At the DFT-HSE06 level, trigonal Cs₃F₂Br in P3̄m1, #164 shows a calculated band gap of 5.42 eV.

According to SCAN, tetragonal MgLaAl₂ in P4/mmm, #123 (remark: doubtful) has a mean Fermi velocity ⟨vF⟩ of 5.794 10⁵ m/s.

At the DFT-r2SCAN level, orthorhombic InGaAsSb in I2₁2₁2₁, #24 shows a unit cell dimension a of 6.125 Å, a b of 6.130 Å, a lattice constant c of 12.18 Å, a calculated density of 5.536 g/cm3 and a mean nearest-neighbour distance of 2.579 Å.

At the HSE06+BSE level, Na2PbHgCl6 in R3 shows an exciton binding energy (lowest direct state) of 0.892 eV, an E_opt (first bright exciton) of 2.841 eV and a RI at 589 nm (incl. excitons) of 2.215.